Computed values

Crystal, Case, Functional, Result
α-gallium nitride, "calcium–scandium defect pair (CaGa–ScGa), charge 0, spin 1/2, about C1 symmetry, nucleus: Ga with 4 N at 1.92 to 1.99 Å, 1.99 Å from the atom with the most spin", DD-PBE0 on HSE06 geometries, quadrupole coupling eQVzz/h of ⁶⁹Ga 25.4 MHz; net spin on the atom (in its Voronoi cell) -0.005 electrons
monoclinic gallium oxide, "cadmium-on-gallium substitution (CdGa), charge 0, spin 1/2, on the Ga site with 6 O at a mean 2.00 Å, about C1 symmetry, nucleus: Ga with 4 O at 1.82 to 1.88 Å, 1.88 Å from the atom with the most spin", hybrid DFT (HSE06), quadrupole coupling eQVzz/h of ⁶⁹Ga 17.3 MHz; field-gradient asymmetry η 0.47; net spin on the atom (in its Voronoi cell) -0.004 electrons; net s spin on the atom (in its PAW sphere) -0.003 electrons; net p spin on the atom (in its PAW sphere) -0.006 electrons; net d spin on the atom (in its PAW sphere) 0.004 electrons